Calculated properties

DFT-PBEsol predicts that the band of the antisymmetric Si-C stretch of CH3 bonded to Si (mixed with the rock of CH3 bonded to Si; one mode per cell) at the reacting site after the step O-H* + SiMe3(NMe2) → O-SiMe3* + HNMe2 on OH-terminated α-Al$_2$O$_3$(1$\bar{1}$02) with 4.1 terminal OH nm⁻² and 4.1 bridging OH nm⁻² (supercell cross-section 1.2 nm²) (remark: the product may have lower forms) has an average length of the bonds undergoing the stretching vibration of 1.872 Å. DFT-PBEsol predicts that Hf$_{0.5}$Zr$_{0.5}$O$_2$:(Sr,Ta) in the polar Pca2₁ phase, on 3.12% and 6.25% of cation sites respectively (stress-free boundary conditions, one quasirandom Zr$_{15}$Hf$_{14}$Ta$_2$SrO$_{64}$ simulation cell, whole-cell polarization switching that swaps polar and spacer layers) (remark: the same calculation in r2SCAN+rVV10 missed its lab check; real films switch at far lower fields) has an intrinsic coercive field for forward switching, from the steepest slope of the energy path of 12.9 MV/cm and an intrinsic coercive field from the maximum slope of the switching path, backward of 12.5 MV/cm. r2SCAN ΔSCF on r2SCAN+rVV10 geometries predicts that a surface Zn atom (bonded to 3 O, and to O of the adsorbate; level with the adsorbate-free surface's top heavy atom; Zn-O 1.90 to 1.99 Å, Zn-adsorbate O 1.98 Å) beside reacted HCOOH (split into CHO2 (on Zn) and H (on O)) on clean (10$\bar{1}$0) surface of wurtzite ZnO (adsorbed at an areal density of 0.75/nm²) (remark: its calibration, in a metal, may not carry over; other products may be lower) has a Zn 2p3/2 binding energy (referenced to the vacuum level of the adsorbate-free surface, calibrated to one measured line) of 1026.12 eV. DFT-r2SCAN gives the B–H complex ($\mathrm{B_{In}}$–$\mathrm{H_{i}}$) in zinc blende indium phosphide (charge -1, C3v symmetry, local vibrational mode: the 2nd highest of 7 found about its light atoms, a bend or wag of H across its bond to B, 2-fold degenerate) (remark: the defect has a further local mode, which wasn't calculated) a fraction of the mode's kinetic energy localized on the defect's H atom of 0.97. harmonic transition-state theory on rev-vdW-DF2 predicts that the reaction Ru(CH2CHCH2)2(cod)* → Ru(cyclo[CCH2CH2CHCHCH2CH2CH])(CH2CHCH2)2* + H* on Ru(0001) precovered with 1.9 CH2CHCH2 per nm² (1.59 nm² cell, cod: 1,5-cyclooctadiene) (remark: this method missed its lab check on clean surfaces' barriers; the barrier may be too high, as the path starts above the reactants' lowest state; may be too fast, as any rise to the separated fragments isn't counted) has a log10(k$_f$/s⁻¹) at 200 °C of 0.7, a log10(k$_f$/s⁻¹) at 300 °C of 2.9 and a log10(k$_f$/s⁻¹) at 400 °C of 4.4. HSE06 ΔSCF on r2SCAN geometries gives Be on Ga's site next to Cl on O's site in β-Ga2O3 [C2/m] (charge 0, on the Ga site with 4 O at 1.84 to 1.87 Å and the O site with 3 Ga at 1.84 to 1.94 Å, atom: O with 1 Be at 1.63 Å and 3 Ga at 2.04 to 2.06 Å, 1.6 Å from the defect) (remark: such values missed their lab check) an O 1s BE shift referenced to the same crystallographic site in the pristine host of -0.39 eV and an O 1s binding energy minus its site-averaged value in the defect-free lattice of -0.28 eV. HSE06 ΔSCF on r2SCAN geometries gives a Zn atom (with a share of the trapped electrons; neighbours O at 1.92 and 1.98 Å; nearest metal Zn at 2.40 Å; 2.07 Å from the defect) at an O vacancy holding one H (charge -1; as H on metal; the missing O was bonded to 1 In and 3 Zn; nearest metals Zn at 1.9 Å, Zn at 2.1 Å, In at 2.3 Å, Zn at 2.4 Å and Zn at 2.8 Å) in non-crystalline In-Zn oxide of metal composition In:Zn = 1:2 (remark: not checked against measurements; a learned potential made the glass; it may ionize in a larger cell; metals trap two of the electrons, and in HSE06 such forms are almost never as stable as charge +1; without the cell's charged background, about 0.2 eV higher per unit of positive charge) a zinc 2p core-level binding energy minus its mean value in the film without defects of -0.14 eV. ωB97M-V/C-PCM//B3LYP-D4 gives HF-mediated Ge–Si bond scission in the SiGe model cluster Ge(OH)F$_2$-SiH$_3$ in water (explicit solvation by 3 further H2O, 1 mol dm⁻³ etchant, by an associative mechanism) (remark: this method missed its lab check; the change with temperature is unreliable; ωB97M-V's barriers for Ge and SiGe are far above those from measured etch rates) a log10(k$_{Eyring}$/s⁻¹) per bond at 80 °C with 1 mol/L etchant of -17.4. HSE06-D3(BJ)//r2SCAN+rVV10 gives the reaction Zr(OiPr)* + 3 F* → Zr vacancy + ZrF3(OiPr)(g) at a top Zr atom (originally bonded to 6 F; already out on the surface, 6.4 Å from its lattice site) on fluorinated m-ZrO$_2$($\bar{1}$11), F areal density 18.0 × 10¹⁴ cm⁻² (with surface reconstruction, 1.33 nm² surface cell) (remark: not checked against measurements; includes a rearrangement of the surface; the surface has many rebuilt forms, and lower ones may exist; the surface is metastable, as it has a lower form) an etch product desorption energy of 2.54 eV. r2SCAN + T-matrix and Boltzmann transport predicts that interstitial Fe in cubic BAs [F-43m] (charge +1, 3 unpaired electrons, no free-carrier scattering, 1e20 defects/cm³) (remark: this method missed its lab check on dopants that give free carriers; leaves out scattering by the defect's spin or reorientation; rough, as its electronic state depends on the k-points) has an average phonon-defect scattering rate at 1.5 THz due to force-constant changes only of 0.16 ns⁻¹, an average phonon-defect scattering rate at 2 THz due to force-constant changes only of 0.55 ns⁻¹, an average phonon-defect scattering rate at 3 THz due to force-constant changes only of 4.0 ns⁻¹, an average phonon-defect scattering rate at 4 THz due to force-constant changes only of 29 ns⁻¹, an average phonon-defect scattering rate at 6 THz due to force-constant changes only of 74 ns⁻¹ and an average phonon-defect scattering rate at 8 THz due to force-constant changes only of 71 ns⁻¹. dielectric-dependent r2SCAN hybrid on r2SCAN geometries gives interstitial He at the Si core of the basal 90° Shockley partial in SiC [P63mc] (4H polytype, Burgers vector 1/3⟨1-100⟩, line along ⟨11-20⟩, glide plane (0001), core structure: glide set, with the single-period reconstruction, one defect per 12.3 Å of line) (remark: the same calculation in r2SCAN missed its lab check in Si; the clean core has a lower form, which was corrected for) a dislocation binding energy of the defect with charge 0, positive if attractive of 0.61 eV. r2SCAN ΔSCF on r2SCAN+rVV10 geometries predicts that a Cl atom (bonded to Si, and to Zr of the surface; accepting an H bond from O) of intact adsorbed Si(nPr)Cl3 on hydroxylated m-ZrO$_2$($\bar{1}$11) at a bridging OH coverage of 4.5 nm⁻² (adsorbed at an areal density of 0.75/nm²) (remark: its lab check passed, but had no case like this; partly dissociated, with a bond stretched by over 18%; at best metastable, as a reacted form is lower; a bond of the surface opens) has a Cl 2p3/2 binding energy (referenced to the vacuum level of the adsorbate-free surface, calibrated to one measured line) of 203.63 eV. LAK on r2SCAN geometries predicts that InGaZnO4 (R3m) with Te on 11.1% of the In sites (1.4×10²¹ cm⁻³) (crystal with Ga and Zn in separate layers, periodic array of neutral dopants, at the undoped r2SCAN lattice, site symmetry m, no spin-orbit coupling) (remark: not checked against measurements; another form is close in energy, and other methods may prefer it) has an impurity scattering potential for electrons (rms matrix element times cell volume) at q = 0.73 Å⁻¹ and 1.51 eV from the conduction band edge of 110 eV Å³. harmonic transition-state theory on RPBE//rev-vdW-DF2 predicts that CH$_3$CH$_2$I(ad) → CH$_3$CHI(ad) + H(ad) on EtCp/Ir(111) (EtCp precoverage 1.9 × 10¹⁴ cm⁻²) (cell cross-section 1.61 nm^2) (remark: any barrier to entering the layer is left out; may be too fast, as any rise to the separated fragments isn't counted; a reactant or product has no intact minimum) has a log10 of the reactive sticking coefficient at 300 °C, neglecting site blocking by the layer of -17.8. DD-PBE0 on HSE06 geometries predicts that the La–La complex ($\mathrm{La_{Zr}}$–$\mathrm{La_{Zr}}$) in zircon (ZrSiO$_4$) (charge -1, spin 1/2, about Cs symmetry, nucleus: La with 8 O at 2.29 to 2.53 Å, part of the defect, 2.41 Å from the atom with the most spin) has a site spin magnetisation (Voronoi-cell integration) of 0.012 electrons. harmonic transition-state theory on rev-vdW-DF2 gives Co(0001): H$_2$O$_2$* → 2 OH* (remark: this method missed its lab check on barriers; only an estimate, as no saddle converged) a log10(k$_f$/s⁻¹) at 200 °C of 12.9, a log10(k$_f$/s⁻¹) at 300 °C of 13.0, a log10(k$_f$/s⁻¹) at 400 °C of 13.1, a log10(k$_{rev}$/s⁻¹) at 300 °C, per site at unit coverages of -20.7 and a log10 of the reactive sticking probability at 300 °C of 0.0. r2SCAN-D4/SMD//B3LYP-D4 gives scission of the Ge–O linkage in Ge(GeH$_3$)(OH)$_2$–OGeH$_3$ (cluster representing the native oxide on Ge) by HCl in water (associative mechanism, 3 additional explicit waters, preformed etchant complex at 1 mol/L) (remark: this method missed its lab check; the change with temperature is unreliable) a lg(k/s⁻¹) per bond from Eyring theory at 80 °C and c(preassociated etchant) = 1 mol/L of 7.8. DFT-r2SCAN gives F interstitial migration in intermetallic Ni$_2$Al$_3$ [P$\bar{3}$m1] (at the highest saddle for diffusion in three dimensions, F next to 2 Al, host Ni/Al displaced off the lattice sites) (remark: rough, from a coarse k-mesh) a relaxation volume of 15.0 Å³. LAK on r2SCAN geometries predicts that an O atom (bonded to 3 In and 1 Zn; 2.88 Å from the defect) at an O vacancy holding one H (charge -1; as H on metal; the missing O was bonded to 3 In; nearest metals In at 2.0 Å, In at 2.1 Å, In at 2.3 Å, In at 3.1 Å and In at 3.3 Å) in amorphous mixed oxide of indium, gallium and zinc in the atomic proportions 4:1:1 (remark: such values missed their lab check; a learned potential made the glass; metals trap two of the electrons, and in HSE06 such forms are almost never as stable as charge +1; includes a lasting rearrangement of the glass) has a ¹⁷O QCC (C_Q) of -2.05 MHz. rev-vdW-DF2 predicts that an ordered monolayer of the carboxylic acid C7H6O2 (R-COOH → RCOO* + ½ H2, R = phenyl) on pristine Cu(110) (coverage 3.19 molecules nm⁻², 2 per surface cell) (remark: this kind of calculation missed its lab check; such changes were mostly too negative; a thicker slab binds a little more weakly) has a work function change upon coating of -0.54 eV. DFT-r2SCAN gives an O atom (bonded to 3 In and 1 Zn; 2.86 Å from the defect) at an O vacancy with one H 3.6 Å away (charge -1; as H on metal; the missing O was bonded to 3 In and 1 Zn; the metals nearest to the vacant site are In at 1.7 Å, In at 2.0 Å, In at 2.3 Å, In at 3.5 Å and In at 3.9 Å) in amorphous mixed oxide of indium, gallium and zinc in the atomic proportions 10:1:1 (remark: not checked against measurements; a learned potential made the glass; it may ionize in a larger cell; metals trap two of the electrons, and in HSE06 such forms are almost never as stable as charge +1; without the cell's charged background, about 0.2 eV higher per unit of positive charge; with the core hole its sign may differ) an O 1s binding energy shift without final-state effects, relative to the O average in the defect-free film of -0.13 eV and a change in the atom's initial-state O 1s binding energy on introducing the defect of 0.08 eV. harmonic transition-state theory on RPBE//rev-vdW-DF2 gives the decomposition of adsorbed AlCl₃ to adsorbed AlCl₂ and adsorbed Cl on aluminum-terminated RuAl(100) with 14.9 preadsorbed aluminum atoms per square nanometer (periodic surface cell of 1.07 square nanometres) (remark: the layer is metastable; may be too fast, as any rise to the separated fragments isn't counted) a log10(k$_f$/s⁻¹) at 200 °C of 10.1, a log10(k$_f$/s⁻¹) at 300 °C of 10.6, a log10(k$_f$/s⁻¹) at 400 °C of 11.0 and a log10 of the reactive sticking probability at 300 °C of -0.1. a mean-field microkinetic model on optB88-vdW//rev-vdW-DF2 (worse than guessing on published processes) predicts that thermal ALD of Ti5Si3 on Si/Ti-terminated Ti5Si3(0001) from TiCl4, then SiH2Cl2 (doses: 10 Pa for 2 s then 100 Pa for 10 s, with 5 s purges) (remark: this model missed its lab check; some by-products' volatility is assumed; no growth of Ti5Si3, with solid TiCl3 favoured; that may be false, as this functional puts deposition too far uphill) has a net Si atom uptake per ALD cycle at 100 °C of 0.00 atoms/nm² and a net Ti atom uptake per ALD cycle at 100 °C of 0.00 atoms/nm². HSE06-D3(BJ)//r2SCAN+rVV10 predicts that the reaction In(CH3)2* → InCH3* + CH3(g) (desorption of a radical) at a surface P atom on otherwise unpassivated GaP(110) surface (periodic surface cell, 1.25 nm²) (remark: not checked against measurements) has a calculated desorption energy of 2.35 eV. DFT-HSE06 predicts that Br replacing As in ordered AlSb$_{0.5}$As$_{0.5}$ [P$\bar{4}$m2] (ordered structure, atoms exchanged with the bulk elements) (remark: not checked against measurements) has an E$_{form}$ (E$_F$ at midgap) of 1.33 eV, a ground-state defect charge for E$_F$ − E$_V$ = E$_g$/2 of 2 e, a ΔE$_f$(q = +2) with the Fermi energy at the VBM of -0.01 eV and a ΔE$_f$(q = +1) with the Fermi energy at the VBM of 1.12 eV. PBE0-D3(BJ) gives the gas-phase reaction Mg(NEtMe)2 + H2O → Mg(NEtMe)(OH) + HNEtMe (remark: not checked against measurements) a reaction entropy change at 298 K, 1 bar of 48 J/(mol K). r2SCAN+rVV10 predicts that a shorted capacitor of tetragonal (P4mm) PbZr0.5Ti0.5O3 (001) between Cu(001) electrodes (16 cation planes thick, ending in (Zr,Ti)O2 below and PbO above, ordered alloy, fcc Cu strained to fit the film, single domain, polarized toward the top interface, planes counted from the interface that the polarization points away from) (remark: not checked against measurements) has a Fermi-level density of states of cation layer 13 of 0.00077 per eV per cation, a Fermi-level density of states of cation layer 14 of 0.0065 per eV per cation, a Fermi-level density of states of cation layer 15 of 0.022 per eV per cation and a Fermi-level density of states of cation layer 16 of 0.22 per eV per cation. PBE0-D3(BJ)/SMD//B3LYP-D4 gives the aqueous cleavage of the Si-N bond of Si(CH3)(OH)2-NHSiH3 (a cluster model of SiCN) by HF with HCl (3 further explicit waters, etchant at 1 mol/L, its parts already together, an alternative to the lowest path found, direct path with no adduct) (remark: this method missed its lab check; ωB97M-V's Si-N barriers are far below those from measured etch rates) an overall free-energy barrier ΔG‡ (25 °C, largest climb from the reactants or any earlier minimum) of 33.6 kJ mol⁻¹. HSE06//r2SCAN+rVV10 predicts that the reaction HCl(g) → Cl(surface) + 1/2 H2(g) on initially bare Ge(100), with buckled dimers (p(2×2)), after adsorbing 9.4 Cl per nm² (1.28 nm² cell) (remark: r2SCAN+rVV10 missed its lab check on metals; a rebuilt layer, which a real surface needn't reach) has a mean differential reaction energy over the range from zero to this coverage of -0.69 eV. DFT-r2SCAN gives an In atom (bonded to 6 O; 2.95 Å from the defect) at interstitial H (charge -1; as a hydroxyl; nearest metals In at 2.6 Å, In at 2.6 Å, In at 2.7 Å, Zn at 2.9 Å and In at 2.9 Å) in non-crystalline In-Zn oxide of metal composition In:Zn = 5:1 (remark: such values missed their lab check, which had only other elements; a learned potential made the glass; it may ionize in a larger cell; metals trap two of the electrons, and in HSE06 such forms are almost never as stable as charge +1; includes a lasting rearrangement of the glass) a ¹¹⁵In C_Q of -116 MHz and an asymmetry parameter η of the electric field gradient tensor of 0.72. ωB97M-V/SMD//B3LYP-D4 predicts that the Ti-O hydrolysis step in acidic wet etching of TiO$_2$ (modeled by the Ti(OH)$_3$-OTi(OH)$_3$ cluster) with aqueous H$_3$O⁺ (hydrolysis reaction, 6 additional explicit waters, etchant concentration 1 mol/L) (remark: this method missed its lab check; the metal has fewer neighbors than in many solids, so may react far more easily than its film; the metal may hold too few waters; ωB97M-V's barriers on metals are below measured ones; forms with a further bridge, which can be much lower, were left out) has a gas-phase electronic contribution to the activation free energy at 25 °C of 68.6 kJ mol⁻¹, a continuum solvation contribution to the Gibbs energy of activation at 25 °C of -17.1 kJ mol⁻¹, a zero-point correction to the Gibbs free energy barrier at 25 °C of 2.7 kJ mol⁻¹, a thermal enthalpy component of the free energy barrier at 25 °C of -1.5 kJ mol⁻¹ and a −TΔS‡ at 25 °C of -0.5 kJ mol⁻¹. rev-vdW-DF2 gives the band of the O-C stretch of CH3 bonded to O (the 2nd highest in wavenumber of 3 such; one mode per cell) at the reacting site before the step O-Hf(OMe)3* + H2O → O-Hf(OH)(OMe)2* + MeOH (earlier: Hf(OMe)4 monomer binds at O-H and loses OMe as MeOH) on Q³ α-cristobalite SiO$_2$(101) surface (4.9 SiOH nm⁻²) (supercell cross-section 1.6 nm²) an average length of the bonds undergoing the stretching vibration of 1.422 Å.